BaTeO3 (barium tellurite) in P21/m
functional: DFT-HSE06
total (electronic + ionic) dielectric constant: 15.8
lab value: BaTeO3 (phase not stated): static permittivity 10 (ceramic, microwave frequency)

BiRbTe2 in R-3m
functional: r2SCAN+rVV10
total (electronic + ionic) dielectric constant: 31.1

Bi2SnSe4 in C2/m
functional: r2SCAN+rVV10
total (electronic + ionic) dielectric constant: 134.6

PbI2 (lead diiodide) in Pnma
functional: r2SCAN+rVV10
total (electronic + ionic) dielectric constant: 30.4
lab value: PbI2 (hexagonal, P-3m1): static permittivity 21

VNaK2O4 in P21/m
functional: DFT-r2SCAN
total (electronic + ionic) dielectric constant: 8.6

Li2KF3 in P-62m
functional: r2SCAN+rVV10
total (electronic + ionic) dielectric constant: 4.6

CuGaSi2As4 in I-4
functional: r2SCAN+rVV10
total (electronic + ionic) dielectric constant: 14.6

InTeO3F in P21/c
functional: r2SCAN+rVV10
total (electronic + ionic) dielectric constant: 10.9

ScTa3N6 in R-3
functional: DFT-r2SCAN
total (electronic + ionic) dielectric constant: 36.0

NaSCN (sodium rhodanide) in R3m
functional: DFT-HSE06
total (electronic + ionic) dielectric constant: 7.0

Li4BN2Cl in P4/mmm
functional: DFT-r2SCAN
total (electronic + ionic) dielectric constant: 6.1

ZrVO7P in P-1
functional: DFT-r2SCAN
total (electronic + ionic) dielectric constant: 10.1

CsNbB2O6 in Pmn21
functional: r2SCAN+rVV10
total (electronic + ionic) dielectric constant: 9.8

IrSI in F-43m
functional: DFT-r2SCAN
total (electronic + ionic) dielectric constant: 8.9

ReTeS in F-43m
functional: r2SCAN+rVV10
total (electronic + ionic) dielectric constant: 16.2

LuScW2N6 in C2/c
functional: r2SCAN+rVV10
total (electronic + ionic) dielectric constant: 16.6